First-principles data

| Crystal | Case | Method | Remark | E_f + Em (lowest formation energy, long-range migration barrier), q = +1 [eV] |
|---|---|---|---|---|
| interstitial H in amorphous In-Ga-Zn oxide (In:Ga:Zn = 1:4:1) | 174-atom sample no. 7, Fermi level at the conduction band minimum, against ½H2 | DD-PBE0 | a learned potential made the glass; the activation energy is too high, to judge by measurements | 1.07 |